Simulation summary

Calculations on the gas-phase dissociation CHF2CN⁻ (much stretched) → CHF2⁻ + CN (parent molecule: difluoroacetonitrile) with ωB97M-V//ωB97X-D3(BJ) (remark: not checked against measurements; the ion is at best metastable; a dipole-bound anion wouldn't show in this basis) yield a dissociation energy at 0 K of 4.13 eV. With ωB97M-V//ωB97X-D3(BJ), we obtain for the gas-phase dissociation GaCl(NMe3)⁻ → GaCl⁻ + NMe3 (remark: not checked against measurements; more diffuse functions might bind the anion more; the ion is at best metastable; a dipole-bound anion wouldn't show in this basis) a dissociation energy at 0 K of 0.27 eV. With ωB97M-V//ωB97X-D3(BJ), we obtain for the gas-phase dissociation ZnH(OSiMe3)⁺ → Zn(OSiMe3)⁺ (rearranged) + H (remark: not checked against measurements) a dissociation energy at 0 K of 0.68 eV. With ωB97M-V//ωB97X-D3(BJ), we obtain for the gas-phase dissociation Ta(NtBu)(NEtMe)3⁺ → Ta(NEtMe)3⁺ + NtBu (remark: not checked against measurements) a dissociation energy at 0 K of 4.06 eV. Calculations on the gas-phase dissociation InH2Ph⁺ → InHPh⁺ + H with ωB97M-V//ωB97X-D3(BJ) (remark: not checked against measurements) yield a dissociation energy at 0 K of 0.66 eV. With ωB97M-V//ωB97X-D3(BJ), we obtain for the gas-phase dissociation MoCl3(OEt)⁺ → MoCl2(OEt) + Cl⁺ (remark: not checked against measurements) a dissociation energy at 0 K of 8.22 eV. Calculations on the gas-phase dissociation AlFBr⁻ → AlBr⁻ + F with ωB97M-V//ωB97X-D3(BJ) (remark: not checked against measurements) yield a dissociation energy at 0 K of 6.71 eV. Calculations on the gas-phase dissociation Hf(SiH3)(OMe)3⁻ → Hf(OMe)3 + SiH3⁻ with ωB97M-V//ωB97X-D3(BJ) (remark: not checked against measurements; the ion is at best metastable; a dipole-bound anion wouldn't show in this basis) yield a dissociation energy at 0 K of 1.31 eV. With ωB97M-V//ωB97X-D3(BJ), we obtain for the gas-phase dissociation GaMe(NH2)2⁺ → GaMe(NH2) + NH2⁺ (remark: not checked against measurements) a dissociation energy at 0 K of 6.33 eV. With ωB97M-V//ωB97X-D3(BJ), we obtain for the gas-phase dissociation HfCl3(acac)⁺ → HfCl2(acac) + Cl⁺ (acac: acetylacetonato) (remark: not checked against measurements) a dissociation energy at 0 K of 8.22 eV. Calculations on elimination of a neutral Br atom from gaseous C$_2$H$_5$Br⁻ (a loosely bound anionic complex) to form C$_2$H$_5$⁻ (parent molecule: bromoethane) with ωB97M-V//ωB97X-D3(BJ) (remark: not checked against measurements) yield a dissociation energy at 0 K of 3.66 eV. With ωB97M-V//ωB97X-D3(BJ), we obtain for the gas-phase fragmentation pathway [BaI]⁺ → [I]⁺ + Ba (remark: not checked against measurements; the ion may have a lower form) a dissociation energy at 0 K of 8.44 eV. With ωB97M-V//ωB97X-D3(BJ), we obtain for the reaction FeBr⁻(g) → Fe(g) + Br⁻(g) (remark: not checked against measurements) a dissociation energy at 0 K of 1.25 eV. Calculations on the dissociation of PCl$_2$(NCO)⁺ into PCl$_2$⁺ and NCO in the gas phase with ωB97M-V//ωB97X-D3(BJ) (remark: not checked against measurements) yield a dissociation energy at 0 K of 2.56 eV. With ωB97M-V//ωB97X-D3(BJ), we obtain for the gas-phase dissociation CuH(dmap)⁻ → Cu(dmap)⁻ + H (dmap: 1-dimethylamino-2-propoxo) (remark: not checked against measurements) a dissociation energy at 0 K of 3.67 eV. With ωB97M-V//ωB97X-D3(BJ), we obtain for the gas-phase dissociation Ru(CNMe)⁺ → Ru + CNMe⁺ (CNMe: methyl isocyanide) (remark: not checked against measurements; an atom's spin-orbit lowering may be too small) a dissociation energy at 0 K of 7.08 eV.